First-principles data

formula  symmetry  system  theory  remark  γ_surf [J m⁻²]  expt.
gold (Au)  Fm-3m  (111) surface plane, 16.5 Å film  revPBE+D3(BJ)  doubtful: it includes the strain energy of another functional's geometry  1.80  Au (fcc, Fm-3m): mean surface energy = 1.4 J/m²
beta-silver(I) telluride(010) surface  P2₁/c  6.6 Å film  SevenNet-l3i5 (machine-learned potential)  -  0.12  -